DFT results

* Ti$_{2}$NiPdSn$_{2}$ (Pm, no. 6): r2SCAN+SOC energy separation of the spin-split valence bands 0.00 meV, energy separation of the spin-split conduction bands 0.00 meV, spin-splitting coefficient α$_{CB}$ 0.09 eV Å
* HfZrCo$_{2}$Sb$_{2}$ (Pm, no. 6): r2SCAN+SOC energy separation of the spin-split valence bands 0.00 meV, α (VB spin splitting) 0.08 eV Å, energy separation of the spin-split conduction bands 0.00 meV, spin-splitting coefficient α$_{CB}$ 0.05 eV Å
* KCaBr3 (Pnma): r2SCAN+SOC energy separation of the spin-split valence bands 0.00 meV, α (VB spin splitting) 0.00 eV Å, energy separation of the spin-split conduction bands 0.00 meV, spin-splitting coefficient α$_{CB}$ 0.00 eV Å
* C$_{15}$H$_{10}$CdO$_{6}$ (P2/c, no. 13): r2SCAN+SOC energy separation of the spin-split valence bands 0.00 meV, α (VB spin splitting) 0.00 eV Å, energy separation of the spin-split conduction bands 0.00 meV, spin-splitting coefficient α$_{CB}$ 0.00 eV Å
* KLiCeSe$_{3}$ (P2$_{1}$/m, no. 11): r2SCAN+SOC energy separation of the spin-split valence bands 0.00 meV, α (VB spin splitting) 0.00 eV Å, energy separation of the spin-split conduction bands 0.00 meV, spin-splitting coefficient α$_{CB}$ 0.00 eV Å
* KYGeSe$_{3}$ (P2$_{1}$/m, no. 11): r2SCAN+SOC energy separation of the spin-split valence bands 0.00 meV, α (VB spin splitting) 0.00 eV Å, energy separation of the spin-split conduction bands 0.00 meV, spin-splitting coefficient α$_{CB}$ 0.00 eV Å
* ScSbTe (Pnma, no. 62): r2SCAN+SOC energy separation of the spin-split valence bands 0.00 meV, α (VB spin splitting) 0.00 eV Å, energy separation of the spin-split conduction bands 0.00 meV, spin-splitting coefficient α$_{CB}$ 0.00 eV Å
* NaCaBeSi$_{2}$O$_{6}$F (P2$_{1}$2$_{1}$2$_{1}$, no. 19): r2SCAN+SOC energy separation of the spin-split valence bands 1 meV, energy separation of the spin-split conduction bands 0.00 meV
* C$_{6}$H$_{8}$N$_{2}$O$_{2}$S (P$\bar{1}$, no. 2): r2SCAN+SOC energy separation of the spin-split valence bands 0.00 meV, α (VB spin splitting) 0.00 eV Å, energy separation of the spin-split conduction bands 0.00 meV, spin-splitting coefficient α$_{CB}$ 0.00 eV Å
* AcScUO$_{6}$ (P$\bar{3}$1c, no. 163): r2SCAN+SOC energy separation of the spin-split valence bands 0.00 meV, α (VB spin splitting) 0.00 eV Å, energy separation of the spin-split conduction bands 0.00 meV, spin-splitting coefficient α$_{CB}$ 0.00 eV Å
* (H$_{3}$O)C$_{2}$O$_{2}$Cl$_{3}$·5H$_{2}$O (P$\bar{1}$, no. 2): r2SCAN+SOC energy separation of the spin-split valence bands 0.00 meV, α (VB spin splitting) 0.00 eV Å, energy separation of the spin-split conduction bands 0.00 meV, spin-splitting coefficient α$_{CB}$ 0.00 eV Å
* β-Mg$_{3}$Sb$_{2}$: r2SCAN+SOC energy separation of the spin-split valence bands 0.00 meV, α (VB spin splitting) 0.00 eV Å, energy separation of the spin-split conduction bands 0.00 meV, spin-splitting coefficient α$_{CB}$ 0.00 eV Å
* Sb2O5 (Cmmm): r2SCAN+SOC energy separation of the spin-split valence bands 0.00 meV, α (VB spin splitting) 0.00 eV Å, energy separation of the spin-split conduction bands 0.00 meV, spin-splitting coefficient α$_{CB}$ 0.00 eV Å
* CaRh2O4 (Fd-3m): r2SCAN+SOC energy separation of the spin-split valence bands 0.00 meV, α (VB spin splitting) 0.00 eV Å, energy separation of the spin-split conduction bands 0.00 meV, spin-splitting coefficient α$_{CB}$ 0.00 eV Å
* C$_{16}$H$_{13}$ClOS (Cc, no. 9): r2SCAN+SOC energy separation of the spin-split valence bands 0.00 meV, energy separation of the spin-split conduction bands 0.00 meV
* CsAcO$_{2}$ (R$\bar{3}$m, no. 166): r2SCAN+SOC energy separation of the spin-split valence bands 0.00 meV, α (VB spin splitting) 0.00 eV Å, energy separation of the spin-split conduction bands 0.00 meV, spin-splitting coefficient α$_{CB}$ 0.00 eV Å
* Al$_{2}$Se$_{2}$S (Imm2, no. 44): r2SCAN+SOC energy separation of the spin-split valence bands 0.00 meV, energy separation of the spin-split conduction bands 0.00 meV
* t-ZrO$_{2}$: r2SCAN+SOC energy separation of the spin-split valence bands 0.00 meV, α (VB spin splitting) 0.00 eV Å, energy separation of the spin-split conduction bands 0.00 meV, spin-splitting coefficient α$_{CB}$ 0.00 eV Å
* LaYNBr$_{3}$ (C2/m, no. 12): r2SCAN+SOC energy separation of the spin-split valence bands 0.00 meV, α (VB spin splitting) 0.00 eV Å, energy separation of the spin-split conduction bands 0.00 meV, spin-splitting coefficient α$_{CB}$ 0.00 eV Å
* Fr2SnAs2S6 (P-3m1): r2SCAN+SOC energy separation of the spin-split valence bands 0.00 meV, α (VB spin splitting) 0.00 eV Å, energy separation of the spin-split conduction bands 0.00 meV, spin-splitting coefficient α$_{CB}$ 0.00 eV Å
* CsCoMo$_{2}$O$_{8}$ (C2/m, no. 12): r2SCAN+SOC energy separation of the spin-split valence bands 0.00 meV, α (VB spin splitting) 0.00 eV Å, energy separation of the spin-split conduction bands 0.00 meV, spin-splitting coefficient α$_{CB}$ 0.00 eV Å
* PdS$_{6}$Br$_{2}$ (P$\bar{1}$, no. 2): r2SCAN+SOC energy separation of the spin-split valence bands 0.00 meV, α (VB spin splitting) 0.00 eV Å, energy separation of the spin-split conduction bands 0.00 meV, spin-splitting coefficient α$_{CB}$ 0.00 eV Å
* CdZnS2 (P3m1): r2SCAN+SOC energy separation of the spin-split valence bands 0.00 meV, energy separation of the spin-split conduction bands 0.00 meV
* Y$_{2}$Ni$_{2}$O$_{7}$ (Fd$\bar{3}$m, no. 227): r2SCAN+SOC energy separation of the spin-split valence bands 0.00 meV, α (VB spin splitting) 0.00 eV Å, energy separation of the spin-split conduction bands 0.00 meV, spin-splitting coefficient α$_{CB}$ 0.00 eV Å
* Rb2NaYBr6 (P21/c): r2SCAN+SOC energy separation of the spin-split valence bands 0.00 meV, α (VB spin splitting) 0.00 eV Å, energy separation of the spin-split conduction bands 0.00 meV, spin-splitting coefficient α$_{CB}$ 0.00 eV Å
* Na2H2Se (C2/c): r2SCAN+SOC energy separation of the spin-split valence bands 0.00 meV, α (VB spin splitting) 0.00 eV Å, energy separation of the spin-split conduction bands 0.00 meV, spin-splitting coefficient α$_{CB}$ 0.00 eV Å
* KNbO(SeO$_{3}$)$_{2}$ (Cmc2$_{1}$, no. 36): r2SCAN+SOC energy separation of the spin-split valence bands 0.00 meV, energy separation of the spin-split conduction bands 0.00 meV
* NaMgHgF$_{5}$ (C2/c, no. 15): r2SCAN+SOC energy separation of the spin-split valence bands 0.00 meV, α (VB spin splitting) 0.00 eV Å, energy separation of the spin-split conduction bands 0.00 meV, spin-splitting coefficient α$_{CB}$ 0.00 eV Å